Q: What does r2SCAN+rVV10 give for a single N adatom on clean NiSi(010) (Pnma setting with b as the shortest axis) (remark: probably depends on the cell's size; the thin slab distorts; the surface is metastable, as it has a lower form)?
A: The nearest-neighbor Si distance at the saddle point of the minimum-barrier hop is 1.72 angstrom, the adatom height at the transition state of the easiest hop, relative to the clean surface's outermost atom is 0.80 angstrom, the Bader charge at the saddle point for the most favorable hop is -1.56 e and the absolute Hirshfeld spin moment of the adatom at the saddle point of the easiest hop is 0.00 μB.